Ca5Ga6O14 in Cmc21 / r2SCAN / shear modulus of elasticity: 41 GPa / elastic modulus (E): 109 GPa
BeZnO2 in I-42d, #122 / r2SCAN / shear modulus of elasticity: 88 GPa / elastic modulus (E): 227 GPa
Ca3Si2O7 in Ima2 / r2SCAN / shear modulus of elasticity: 49 GPa / elastic modulus (E): 124 GPa
Pd4Sc5Si6 in Immm, #71 / r2SCAN / shear modulus of elasticity: 75 GPa / elastic modulus (E): 189 GPa
Cd5SeS4 in R3m, #160 / r²SCAN+rVV10 / shear modulus of elasticity: 16 GPa / elastic modulus (E): 43 GPa
PbTi2Sc in Cmcm, #63 / r2SCAN / shear modulus of elasticity: 36 GPa / elastic modulus (E): 94 GPa
Zr2GeN in P6_3/mmc, #194 / r2SCAN / shear modulus of elasticity: 81 GPa / elastic modulus (E): 209 GPa
2H-CuScO2 in P63/mmc / r2SCAN / shear modulus of elasticity: 49 GPa / elastic modulus (E): 133 GPa